Simulation summary

| Compound | Case | Theory | Remark | Bader charge on the reacting Zr atom in the transition state [e] | Bader charge on the reacting F atom in the transition state [e] | Bader charge on the reacting H atom in the transition state [e] | Bader charge on the reacting O atom in the transition state [e] |
|---|---|---|---|---|---|---|---|
| fluorinated (-111)-oriented slab of monoclinic ZrO2 with 18.0 × 10¹⁴ fluorine atoms per cm² | ligand transfer F* + HCOOH → HCOO* + HF, which hands HCOO to a top Zr atom (originally bonded to 5 F and 3 O), 1.33 nm² surface cell | r2SCAN+rVV10 | the starting site has a lower form; the surface is metastable, as it has a lower form | 2.80 | -0.72 | 0.71 | -1.27 |